DFT results

Formula, Case, Functional, QTAIM charge of Cs [e], "Hirshfeld spin population of Cs, N↑ − N↓ [Bohr magnetons]", Spin moment of the whole cell (N↑ − N↓) [Bohr magnetons], Shortest Cs–Se distance d_min [Å], Shortest Cs–W distance d_min [Å]
one Cs atom on substrate-free monolayer 1H-WSe₂ with a W-centred vacancy including three of its first-shell Se atoms (cut from the top face), adatom binding site reached from the lower side, r²SCAN+rVV10, 0.86, 0.00, 1, 3.68, 4.08